DFT results

Compound, System, Method, Remark, Result
a-HfO2 (6.7 OH/nm²), "band of the bend of OH bonded to two Hf (the 2nd highest in wavenumber of 7 such; one mode per cell) at the reacting site after the step O-HfCl3* + H2O → O-HfCl2(OH)* + HCl (earlier: HfCl4 binds at O-H and loses Cl as HCl), lateral cell size 1.2 nm²", PBEsol, "such values missed their lab check in r2SCAN+rVV10; one small patch, and a learned potential made the glass; the product may have lower forms", harmonic vibrational wavenumber ν̃ 958 cm-1
bare Ir(111) surface, "band of the symmetric C-H stretch of CH3 bonded to Si (3 modes per cell) at the reacting site after the step SiHMe3 → SiMe3* + H*, lateral cell size 1.0 nm²", r²SCAN+rVV10, such values missed their lab check in r2SCAN+rVV10; the product may have lower forms, ω_harm (intensity-weighted mean) 2979 cm-1; anharmonic frequency (Morse estimate) 2848 cm-1; ν̃_harm with H replaced by ²H 2139 cm-1